Simulation summary

compound, symmetry, case, theory, result
wurtzite AlN, -, "Li–Ti complex (LiAl–TiAl), net charge -2, electron spin 1/2, roughly Cs local symmetry", DFT-HSE06, N↑ − N↓ summed over all Al atoms 0.05 electrons; N↑ − N↓ summed over all Li atoms 0.00 electrons; N↑ − N↓ summed over all N atoms 0.07 electrons; N↑ − N↓ summed over all Ti atoms 0.88 electrons
α-Al2O3, R-3c, "Zr on Al's site next to Zr on Al's site, charge +1, spin 1/2, about D3 symmetry", DFT-HSE06, N↑ − N↓ summed over all Al atoms 0.02 electrons; N↑ − N↓ summed over all O atoms 0.28 electrons; N↑ − N↓ summed over all Zr atoms 0.70 electrons